First-principles data

crystal, space group, method, remark, magnetic moment [μB per atom]
Zn3WCl12, P-31m, rev-vdW-DF2, -, 0.0
Te2I, C2/m, rev-vdW-DF2, -, 0.0
Ba2CuMoO6, I4/mmm, r2SCAN+U, -, 0.0
ZrRhP, Pnma, r2SCAN meta-GGA, -, 0.0
TlSnI3, Cmcm, r2SCAN+rVV10, -, 0.0
CaSiSe3, P21/c, r2SCAN+rVV10, -, 0.0
MoTcAs, Pnma, r2SCAN meta-GGA, -, 0.0
MgZrIr2Sb2, I-42d, r2SCAN meta-GGA, -, 0.0
Hg3SiO5, P21/m, r2SCAN+rVV10, -, 0.0
ThHfAsTe2, Cmcm, r2SCAN meta-GGA, -, 0.0
NiRhSb3Te, P21, r2SCAN meta-GGA, -, 0.0
CsLiLu2O4, P63mc, r2SCAN meta-GGA, -, 0.0
IrGa3, Cmcm, r2SCAN meta-GGA, -, 0.0
HgSb2O6, P-31m, optB86b-vdW, -, 0.0
BaLa2MgO5, I4/mcm, r2SCAN meta-GGA, -, 0.0
4H-Ag, -, r2SCAN meta-GGA, -, 0.0
Zr2Ru3Sb2, R3m, r2SCAN+rVV10, -, 0.0
AgCuZnCl4, Pc, GGA-PBEsol, -, 0.0
TaSeS, P3m1, r2SCAN+D4, the magnetic order is undecided, 0.2
Li2BaCaH6, P4/mmm, GGA-PBEsol, -, 0.0
RhPd8B, P-31m, r2SCAN meta-GGA, -, 0.3
MgAl2Si2, P-3m1, r2SCAN meta-GGA, -, 0.0
KCuTe, P63/mmc, r2SCAN+rVV10, -, 0.0
LaIrSi, P4/nmm, r2SCAN meta-GGA, -, 0.0
Cs2HgF4, I4/mmm, r2SCAN meta-GGA, -, 0.0
RbInCl2F2, P4/mmm, r2SCAN+rVV10, -, 0.0
K4InCl5, I4/m, r2SCAN+rVV10, -, 0.0
NiAs2, Pbca, r2SCAN meta-GGA, -, 0.0
ScRu3Pd3P4, P-6, r2SCAN meta-GGA, -, 0.0
Li4TlSbO6, C2/m, r2SCAN+rVV10, -, 0.0
K2LiP, P63/mmc, r2SCAN+rVV10, -, 0.0
BiBO3, R-3c, r2SCAN meta-GGA, -, 0.0